DFT results

PBEsol+SOC predicts that TiRhGa (space group P6_3/mmc, hexagonal) has a cell volume per atom of 14.3 Å³ per atom.